First-principles data

Q: What does r2SCAN ΔSCF on r2SCAN+rVV10 geometries give for a C atom (in C6H18N3Zr; bonded to 3 H and N; one of 2 alike) of the adsorbed product of the step N-Zr(NEtMe)3* + NH3 → N-Zr(NH2)(NEtMe)2* + HNEtMe (earlier: Zr(NEtMe)4 binds at N-H and loses NEtMe as HNEtMe) on NH₂/NH-terminated β-Si₃N₄(0001) with 6.0 NH₂ nm⁻² and 6.0 NH nm⁻² (0.67 nm⁻² coverage) (remark: its lab check passed, but had no case like this; the product may have lower forms)?
A: The BE(C 1s) relative to E_vac of the surface prior to adsorption (single-line experimental calibration) is 289.24 eV.

Q: What does r2SCAN ΔSCF give for a Ga atom (neighbours O at 1.78, 1.81 and 1.90 Å; H at 1.67 Å; nearest metal Ga at 3.09 Å; 1.67 Å from the defect) at an O vacancy holding one H (charge +1; as H on metal; the missing O was bonded to 2 In and 1 Ga; nearest metals Ga at 1.9 Å, In at 1.9 Å, In at 2.5 Å, Ga at 2.9 Å and Zn at 3.0 Å) in amorphous In-Ga-Zn oxide (In:Ga:Zn = 2:3:1) (remark: not checked against measurements; a learned potential made the glass; without the cell's charged background, about 0.2 eV higher per unit of positive charge)?
A: The core-electron binding energy shift ΔCEBE of Ga 2p from the Ga mean in the defect-free film is 0.53 eV.

Q: What does PBEsol on HSE06 geometries give for Au on Si's site next to interstitial Li in diamond cubic Si (Fd-3m) (charge +1, spin 3/2, about C3v symmetry, nucleus: Li with 9 Si at 2.45 to 2.77 Å and 1 Au at 2.47 Å, part of the defect, 2.47 Å from the atom with the most spin) (remark: the ground state is unsure)?
A: The a_iso(⁷Li) is 3.64 MHz, the anisotropic ⁷Li hyperfine constant b (A∥ = a + 2b) is 0.36 MHz, the ⁷Li quadrupolar coupling constant CQ is 0.10 MHz and the N↑ − N↓ in the atom's Voronoi cell is 0.059 electrons.

Task: estimate the transition-state theory on HSE06-D3(BJ)//r2SCAN+rVV10 result for the reaction O-AlMe(OiPr)* + H2O2 → O-Al(OMe)(OiPr)* + H2O (oxidant's insertion; following O-H* + AlMe2(OiPr) → O-AlMe(OiPr)* + CH4; the grafted Al is bonded to one O and one OH of the surface) on (101) face of α-cristobalite (SiO₂) bearing 4.9 single silanols (≡Si–OH) per square nanometre (simulation cell of area 1.63 nm²) (remark: not checked against measurements).
Answer: log10 of the pseudo-first-order rate constant (s⁻¹) for reaction of a free site with the gas at 1 Torr and 100 °C -8.0, log10 of the pseudo-first-order rate constant (s⁻¹) for reaction of a free site with the gas at 1 Torr and 200 °C -5.7, log10 of the pseudo-first-order rate constant (s⁻¹) for reaction of a free site with the gas at 1 Torr and 300 °C -4.2, log10 of the pseudo-first-order rate constant (s⁻¹) for reaction of a free site with the gas at 1 Torr and 400 °C -3.1, base-10 log of the elementary-step rate constant, in s⁻¹, from the adsorbed initial state at 100 °C -6.6 and base-10 log of the elementary-step rate constant, in s⁻¹, from the adsorbed initial state at 200 °C -2.2

Q: What does PBEsol on HSE06 geometries give for nitrogen at the oxygen position complexed with tantalum at the hafnium position in m-hafnium oxide (charge -1, spin 1/2, on the O site with 4 Hf at a mean 2.20 Å, about C1 symmetry, nucleus: Ta with 6 O at 2.05 to 2.24 Å and 1 N at 2.12 Å, part of the defect and with the most spin) (remark: transition-metal guests' couplings missed their lab check; much of the isotropic part may be the PAW potential's error; the PAW potential made test molecules' isotropic parts too large; the orbital term is left out, and may be large; the isotropic part lacks core polarization)?
A: The isotropic hyperfine interaction parameter for tantalum-181 is -249 MHz.

Q: What does r2SCAN+rVV10//rev-vdW-DF2 give for the reaction CH3OH* → CH2OH* + H* on Rh(111) precovered with 1.9 (EtCp) per nm² (1.57 nm² cell) (remark: the same calculation in rev-vdW-DF2 missed its lab check on clean surfaces' barriers; the slab's lower magnetic state isn't used)?
A: The energy barrier for the surface reaction from the adsorbed initial state is 0.87 eV, the activation energy of the reverse reaction from the separately adsorbed products is 1.05 eV and the apparent activation barrier, referenced to the gas-phase reactant is 0.19 eV.

Task: estimate the r2SCAN result for hafnium at the aluminum position complexed with a vacant oxygen site in sapphire (alumina) (q = +1) (remark: the vacancy's electrons may be shared out unevenly).
Answer: Bader charge of one O atom 2.7 Å from the defect center -1.69 e, 2-atom average of the O net atomic charge (Bader) at 2.8 Å from the defect center -1.68 e, Bader charge of one O atom 2.9 Å from the defect center -1.67 e, Bader charge of one O atom 3.0 Å from the defect center (lower value of the 2 types at that distance) -1.68 e, partial charge q from Bader analysis of one O atom 3.0 Å away from the defect center, the higher in signed value of 2 types there -1.60 e and Bader charge of one O atom 3.2 Å from the defect center -1.70 e

Q: What does HSE06 on r2SCAN geometries give for a Zn atom (with a share of the trapped electrons; neighbours O at 1.99, 2.03 and 2.15 Å; nearest metal Zn at 2.41 Å; 2.61 Å from the defect) at interstitial H (charge -1; as a hydroxyl; nearest metals Zn at 2.6 Å, Zn at 2.6 Å, Zn at 2.6 Å, Ga at 2.6 Å and Zn at 2.8 Å) in amorphous In-Ga-Zn-O (In:Ga:Zn = 1:3:6) (remark: such values missed their lab check; a learned potential made the glass; it may ionize in a larger cell; metals trap two of the electrons, and in HSE06 such forms are almost never as stable as charge +1; includes a lasting rearrangement of the glass)?
A: The ⁶⁷Zn NQCC (C_Q) is 24.4 MHz and the EFG asymmetry parameter η is 0.59.